Calculated properties

crystal; symmetry; case; method; remark; result
(100) In2TeS4 surface; I4/m; 10.9 Å thick; HSE; -; electron affinity χ 4.4 eV
Na2Al2SSe3; C2; neutral O interstitial, 48-atom cell, from the pure elements; GGA-PBEsol; -; defect formation enthalpy ΔH_f -1.5 eV
SnZnSSe; P3m1; -; r2SCAN+rVV10; -; hole conductivity effective mass (directional harmonic mean) 0.415 m0
CdHgZn2Se4; Pm; -; GGA-PBEsol; -; Debye temperature from elastic constants 201.1 K
EuAg4In8; C2/m; -; r²SCAN; -; "DOS near E_F (about ±0.4 eV) 0.437 states/eV per atom; spin polarisation near the Fermi level 25.90 %; largest atomic spin magnetic moment 6.976 μB"
Sn3Pt2S10; C2/m; 2D slab, 1L nanosheet; rVV10; -; formation energy from the elements -0.4 eV/atom
TaNb3Se8; R3m; -; rev-vdW-DF2; doubtful: the cells may differ in a second way, such as a distortion that only some of them made, so their differences needn't come from the stated change; "DOS near E_F (about ±0.4 eV) 0.710 states/eV per atom; mixing enthalpy with respect to R3m TaSe2 and R3m NbSe2 -1.382 meV atom⁻¹"
(11-20) BaOsF6 surface; R-3; 7.5 Å thick; AM05; -; net magnetic moment μ 0.2 μ_B/atom